Formula	Method	Remark	Result
amorphous Sr0.7Al0.3O0.84N0.21/4H-SiC heterojunction	dielectric-dependent PBE0	a learned potential made the glass	calculated insulator gap 3.107 eV
Ti3AlC (110) (Pm-3m)/CaSnO3 (01-12) (R-3) interface	r²SCAN+rVV10	-	shortest distance across 1.86 Å; interface dipole 0.64 eV
TiS3 monolayer supported on Nb2CS2	r²SCAN+rVV10	-	unrelaxed work of separation 0.307 J/m²; spacing 3.409 Å; work function of the contact 5.784 eV; change of vacuum level on adding the sheet -0.218 eV
HfRu on Si(110)	DFT-r2SCAN	-	interface energy 0.82 J/m²
junction between AlAs0.875Sb0.125 and Ge on Ge(110)	HSE06 + spin-orbit coupling	-	hole barrier from the first layer into the second -0.951 eV; calculated first layer's gap 1.596 eV; calculated second layer's gap 0.716 eV
junction between In0.125Ga0.875As0.9375P0.0625 and GaAs0.875P0.125 on GaAs(001)	HSE06 + spin-orbit coupling	-	electron barrier from the first layer into the second 0.184 eV; hole barrier from the first layer into the second 0.062 eV; calculated first layer's gap 1.154 eV; calculated second layer's gap 1.401 eV
GaAs (100) (F-43m)/Ba3In2O6 (001) (I4/mmm) interface	r²SCAN+rVV10	-	work of separation 1.00 J/m²; shortest distance across 1.90 Å; interface dipole 2.15 eV
largely disordered PbTa on amorphous HfO2 with 2 O/nm² between them	DFT-r2SCAN	a learned potential made the glass; this method failed its lab check	effective work function 4.110 eV
AlInAs2 (100) (P-4m2) [zincblende (110)]/InGaAs2 (112) (P-4m2) [zincblende (110)] heterointerface, lattice match 3	r²SCAN+rVV10 with HSE06 band edges	not checked against measurements	valence offset (film less substrate) -0.27 eV; conduction offset (film less substrate) 0.57 eV
NaCl (110)–Co (0001) interface	r²SCAN+rVV10 with HSE06 band edges	-	electron barrier 2.40 eV
RuO2 (100) (P42/mnm)/BP (110) (F-43m)	r²SCAN+rVV10 with HSE06 band edges	this method failed a lab check: a barrier's change between two metals on one substrate	electron barrier 1.44 eV; hole barrier 0.51 eV
Pd2Si (0001) (P-62m)/SrZnO2 (001) (Pnma) interface	r²SCAN+rVV10	-	shortest distance across 1.78 Å; interface dipole 1.83 eV
Nb3Au (111) (Pm-3n)/Ge2Sb2Te5 (0001) (P-3m1) interface	r²SCAN+rVV10	this method failed a lab check: work of separation	work of separation 2.72 J/m²
Rh2Si on AlN(0001)	DFT-r2SCAN	-	interface energy 2.12 J/m²
GeSe monolayer supported on Bi (0001)	r²SCAN+rVV10 with HSE06 band edges	this method failed a lab check: a barrier's change between two contacts, against spectra	electron barrier 0.986 eV; hole barrier 0.884 eV
ZrS3 on In2Se3-oct	r²SCAN+rVV10 with HSE06 band edges	-	electron barrier from the lower sheet into the upper 0.751 eV
WIr on Si(110)	DFT-r2SCAN	-	interface energy -0.10 J/m²
SrZnO2 (001) (Pnma)/MoSe2 (0001) (P63/mmc) heterointerface	r²SCAN+rVV10 with HSE06 band edges	-	valence offset (film less substrate) -1.37 eV; conduction offset (film less substrate) 1.08 eV
junction between In0.6875Al0.3125P and InP on InP(110)	HSE06 + spin-orbit coupling	-	electron barrier from the first layer into the second -0.276 eV; hole barrier from the first layer into the second -0.052 eV; calculated first layer's gap 1.712 eV; calculated second layer's gap 1.384 eV
GeAsSe (001) (Pnna)/BaS3 (001) (P-421m) heterointerface	r²SCAN+rVV10 with HSE06 band edges	-	valence offset (film less substrate) 0.61 eV; conduction offset (film less substrate) 0.44 eV
amorphous Si0.8Sr0.2O1.8 on SiGe	r²SCAN with hybrid band edges	a learned potential made the glass; this method failed its lab check	electron barrier 3.106 eV; hole barrier 4.207 eV
Be2C (111) (Fm-3m)/CdTe (111)B (F-43m) heterointerface	r²SCAN+rVV10 with HSE06 band edges	-	valence offset (film less substrate) 0.69 eV; conduction offset (film less substrate) 1.31 eV
I41/amd TiO2(112) on I4/mmm Cs2HgO2(110)	r²SCAN+rVV10	-	work of separation 0.27 J/m²; shortest distance across 3.15 Å; interface dipole 1.31 eV
SnS2 monolayer supported on Sc (10-10)	r²SCAN+rVV10 with HSE06 band edges	the sheet didn't stay whole; this method failed a lab check: a barrier's change between two contacts, against spectra	electron barrier 0.127 eV; hole barrier 2.337 eV
junction between InAs0.125P0.4375Sb0.4375 and AlAs0.125Sb0.875 on GaSb(001)	HSE06 + spin-orbit coupling	-	electron barrier from the first layer into the second 0.954 eV; hole barrier from the first layer into the second 0.141 eV; calculated first layer's gap 0.414 eV; calculated second layer's gap 1.508 eV
Zr5Ge3 on 4H-SiC(000-1)	r²SCAN with HSE06 band edges	this method failed its lab check	electron barrier 1.19 eV; hole barrier 1.95 eV
interface between largely disordered LuRu and amorphous HfO2	DFT-r2SCAN	a learned potential made the glass; this method failed its lab check	effective work function 3.547 eV
largely disordered IrTl on amorphous HfO2 with 4.5 O/nm² between them	r²SCAN with HSE06 band edges	a learned potential made the glass; doubtful	hole barrier 2.857 eV
interface between crystalline AuTa and amorphous HfO2, with 2 interfacial O atoms per nm²	r²SCAN with HSE06 band edges	a learned potential made the glass; doubtful	hole barrier 3.712 eV
amorphous Al0.7Zr0.3O1.65/4H-SiC heterojunction	dielectric-dependent PBE0	a learned potential made the glass	calculated insulator gap 6.869 eV
Y2SiO5 (11-1) (C2/c)/Pd (111) (Fm-3m) interface	r²SCAN+rVV10	this method missed its lab check	static permittivity of the film along the normal 11.6
CuAl2 (211) (I4/mcm)/CaF2 (111) (Fm-3m)	r²SCAN+rVV10 with HSE06 band edges	this method failed a lab check: a barrier's change between two metals on one substrate	electron barrier 2.61 eV; hole barrier 6.88 eV